Calculated properties

Mg4NbPN6 (space group Cm)
functional: r2SCAN
mean distance between the niobium site and the 4 closest atoms: 1.944 Å

Zr2NbCN (space group C2)
functional: r2SCAN
mean distance between the niobium site and the 4 closest atoms: 2.221 Å